We ran PBEsol on ordered Cd0.5Zn0.5Se (P63mc, hexagonal) (-3% (0001) biaxial strain) and found that its direction-averaged hole mass m_h (harmonic mean) is 0.181 mₑ, its strain energy per atom is 15.09 meV per atom and its half-trace of the in-plane stress tensor (compression negative) is -3.142 GPa.
We ran PBE on norsethite BaMgC2O6 (R-3m, rhombohedral) (+1.5% (10-10) biaxial strain) and found that its direction-averaged hole mass m_h (harmonic mean) is 1.885 mₑ, its strain energy per atom is 1.987 meV per atom and its half-trace of the in-plane stress tensor (compression negative) is 1.904 GPa.
We ran PBEsol on lead zirconium oxide (P4mm, tetragonal) (cell parameters taken from PbTiO3) and found that its direction-averaged hole mass m_h (harmonic mean) is 0.417 mₑ.
We ran PBE on SiO2 (I4/mmm) (+1.5% biaxial strain in the (001) plane, other dimensions held) (remark: doubtful) and found that its direction-averaged hole mass m_h (harmonic mean) is 1.714 mₑ.
We ran PBEsol on Pb3HfTi2O9 (P4/mmm, tetragonal) and found that its direction-averaged hole mass m_h (harmonic mean) is 0.419 mₑ.
When ordered W0.5Mo0.5S2 (P-6m2, hexagonal) (+3% (0001) biaxial strain, out-of-plane dimension fixed) is calculated with optB88-vdW, the direction-averaged hole mass m_h (harmonic mean) is 0.602 mₑ.
We ran PBEsol on GaAlSb2 (Cm) (+3.6% uniaxial strain along [100], other dimensions held) and found that its direction-averaged hole mass m_h (harmonic mean) is 0.095 mₑ, its strain energy per atom is 11.22 meV per atom and its tension-positive uniaxial stress is 3.424 GPa.
We ran PBEsol on OsSnO (Pmn21, orthorhombic) (+1.2% (001) biaxial strain) (remark: doubtful: the gap is so narrow that the bands may be inverted) and found that its direction-averaged hole mass m_h (harmonic mean) is 2.528 mₑ.